Computed values

compound; space group; case; method; remark; result
lanthanum(III) chloride; P-3; S_Cl, 1 in 18; DFT (PBE); -; "M_tot per cell 1 μB; largest single-site spin moment (m_max) 0.655 μB"
MgZnSn4O10; Amm2; In_Sn (site 1 of 2), 1 in 12; HSE06 hybrid DFT; doubtful; M_tot per cell 1 μB
GeSiS4; I-4; As substituting for S, 1 in 20; DFT (PBE); -; "M_tot per cell 1 μB; largest single-site spin moment (m_max) 0.303 μB"
ScIn3O6; R3; neutral In vacancy (site 1 of 3), 30-atom cell; DFT-LDA; -; "M_tot per cell 3 μB; largest single-site spin moment (m_max) 0.524 μB"
titania(B); -; N_O (site 3 of 4), 12.5% N; DFT (PBE); -; "M_tot per cell 1 μB; largest single-site spin moment (m_max) 0.541 μB"
NaLi2H3; P-3m1; Ca substituting for Na, 1 in 9; DFT (PBE); -; "M_tot per cell 1 μB; largest single-site spin moment (m_max) 0.207 μB"
carbon; Fd-3m; B_C, 1 in 32; HSE06 hybrid DFT; doubtful; "M_tot per cell 0.250 μB; largest single-site spin moment (m_max) 0.022 μB"
EuY2Se4; I-42d; V_Eu^×, 28-atom cell; r2SCAN meta-GGA; -; "M_tot per cell 19 μB; largest single-site spin moment (m_max) 6.571 μB"
cadmium(II) sulfide; R3m; N_S (site 3 of 7), 4.76% N; DFT (PBEsol); doubtful; "M_tot per cell 0.332 μB; largest single-site spin moment (m_max) 0.093 μB"
2H-molybdenum(IV) sulfide; P63/mmc; As_S, under +2% of biaxial strain in the (0001) plane, 25% As; PBE0; doubtful; "M_tot per cell 0.120 μB; largest single-site spin moment (m_max) 0.077 μB"
ZrPCl; P3m1; neutral Cl vacancy, under +2.4% of biaxial strain in the (0001) plane, 27-atom cell; DFT-LDA; doubtful; "M_tot per cell 0.000 μB; largest single-site spin moment (m_max) 0.000 μB"
Sr2ZnN2; I4/mmm; Bi_Sr, 1 in 10; mBJ; -; "M_tot per cell 1 μB; largest single-site spin moment (m_max) 0.296 μB"
ordered Al0.75Ga0.25P; P-43m; P_i^×, 32-atom cell; DFT (PBE); -; "M_tot per cell 0.926 μB; largest single-site spin moment (m_max) 0.133 μB"
hexagonal zinc(II) selenide; -; Fe_Zn, under +2% of biaxial strain in the (0001) plane, 12.5% Fe; DFT (PBE); -; "M_tot per cell 4 μB; largest single-site spin moment (m_max) 3.304 μB"
GaAl2PAs2; Pm; P_i^×, 24-atom cell; DFT (PBE); doubtful: the moment doesn't fit the electron count, so bands are partly filled on this k-mesh; "M_tot per cell 0.773 μB; largest single-site spin moment (m_max) 0.120 μB"
CdZn5S6; P3m1; V_Zn^× (site 3 of 5), 36-atom cell; PBE+D3; doubtful; M_tot per cell 0.000 μB
ordered Si0.5Ge0.5; P3m1; V_Ge^×, 36-atom cell; DFT (PBEsol); doubtful: the moment doesn't fit the electron count, so bands are partly filled on this k-mesh; "M_tot per cell 0.500 μB; largest single-site spin moment (m_max) 0.089 μB"
alpha-germanium(IV) nitride; -; S_N (site 3 of 4), 1 in 16; mBJ; -; "M_tot per cell 1 μB; largest single-site spin moment (m_max) 0.340 μB"
trigonal elemental selenium; -; Sb_Se, under +1.6% of biaxial strain in the (0001) plane, 1 in 27; HSE06 hybrid DFT; doubtful; M_tot per cell 1 μB
ordered Ga0.2Al0.8As; Cm; Pb_Al (site 4 of 4), 1 in 20; DFT (PBEsol); doubtful; "M_tot per cell 0.155 μB; largest single-site spin moment (m_max) 0.014 μB"
LiSiNO; Pca21; neutral N vacancy, 32-atom cell; DFT-LDA; -; "M_tot per cell 1 μB; largest single-site spin moment (m_max) 0.283 μB"
ordered Ge0.75Si0.25O2; C2/m; V_Ge^× (site 2 of 2), 36-atom cell; SCAN; -; "M_tot per cell 3.998 μB; largest single-site spin moment (m_max) 0.566 μB"
ordered W0.5Mo0.5Te2; -; Br_Te (next to 2 Mo and 1 W) in a sheet, 6.25% Br; DFT (PBE); doubtful; "M_tot per cell 0.339 μB; largest single-site spin moment (m_max) 0.090 μB"
magnesium metavanadate; Amm2; v_O^× (2-fold site), 36-atom cell; PW91; -; "M_tot per cell 1.993 μB; largest single-site spin moment (m_max) 1.085 μB"
ordered Ge0.5Si2.5N4; I-4; V_Si^× (site 2 of 2), 28-atom cell; MS2; -; "M_tot per cell 4 μB; largest single-site spin moment (m_max) 0.488 μB"
BiSbTe3; -; Pb_Sb in a sheet, under +3% of biaxial strain in its plane, 25% Pb; DFT (PBE); doubtful: the moment doesn't fit the electron count, so bands are partly filled on this k-mesh; "M_tot per cell 0.777 μB; largest single-site spin moment (m_max) 0.076 μB"
chalcopyrite MgSiN2; I-42d; neutral Mg-on-Si antisite, 32-atom cell; DFT-LDA; -; "M_tot per cell 2 μB; largest single-site spin moment (m_max) 0.225 μB"
RbPb2PBr2; P-6m2; Se_Br, 25% Se; DFT (PBEsol); doubtful; "M_tot per cell 0.183 μB; largest single-site spin moment (m_max) 0.057 μB"
anhydrous lithium hydroxide; P4/nmm; Pd_Li, under -1% of biaxial strain in the (001) plane, 1 in 8; SCAN; -; "M_tot per cell 1 μB; largest single-site spin moment (m_max) 0.745 μB"
hafnium nitride bromide; Pmmn; V_Hf^×, 24-atom cell; PBE+D3(BJ); doubtful: the moment doesn't fit the electron count, so bands are partly filled on this k-mesh; "M_tot per cell 3.598 μB; largest single-site spin moment (m_max) 0.434 μB"
aluminium sulphide; Cc; V_Al^× (site 2 of 2), 30-atom cell; r2SCAN meta-GGA; -; "M_tot per cell 1 μB; largest single-site spin moment (m_max) 0.215 μB"
ordered Hf0.75Zr0.25O2; Pmm2; F_O (site 2 of 6), 1 in 16; r2SCAN meta-GGA; doubtful; "M_tot per cell 0.000 μB; largest single-site spin moment (m_max) 0.000 μB"